DFT results

Within r²SCAN, the recoil ejection of H2O from the surface of α-cristobalite SiO2(101) with 4.9 ≡Si–OH per nm² and 1.2 added HF per nm² (non-covalently held H2O, kicked as one body along the outward surface normal, H depth 0.12 Å from the topmost atom, 1.63 nm² cell, 0 K) is found to have a mean d_H-O within the group before the kick of 0.97 angstrom, a O-H distance at its nearest contact with the surface (before the kick) of 1.65 Å, an initial net Bader charge of the group of 0.03 e and a pre-recoil Bader charge QB of the H that receives the kick of 0.67 e.